Calculated properties

vacuum-separated ZrO2 (-111) slab containing 6 cation layers and constructed from the monoclinic structure (space group P21/c), adsorbate 2 H2O on each face, 2 Al on Zr site(s) and 1 O vacancy per 44 Å² surface cell, dopants in the second cation layer from a face; r²SCAN+rVV10 (remark: not checked against measurements; sensitive to the arrangement of H; the k-mesh can miss a band edge); IE (dopant-side face) 6.15 eV; ionization potential on the side away from the dopants 6.47 eV; EEA at the dopant-side face 1.99 eV; electron affinity (EA) at the face farther from the dopants 2.32 eV; calculated energy gap (counting any surface states) 4.15 eV
H/Si(110) at a coverage of one H on every top-layer Si atom, etch step (*Si)SiF3 + HCl(g) → *SiH + SiClF3(g) (HCl breaking the last Si-Si back bond; once the site has reacted with 2 HF), simulation cell of 1.25 nm²; rev-vdW-DF2//r²SCAN+rVV10 (remark: not checked against measurements); reactant adsorption energy (negative if bound) -0.17 eV